DFT results

Formula & Space group & Case & Theory & Remark & Electron band mass [m_0] & measured \\
\hline
monoclinic C$_{20}$H$_{12}$F$_2$N$_4$O$_4$ & C2/c, No. 15 & under biaxial strain of +0.5% in the (100) plane & DFT (LDA) & - & 7.83 & - \\
trigonal HgSe & P3$_2$21, No. 154 & +1.6% [1$\bar{1}$00] uniaxial strain & DFT-PBEsol & doubtful: two programs disagree under PBEsol & 1.05 & unstrained HgSe (zinc blende, F-43m): electron mass 0.03 m_e \\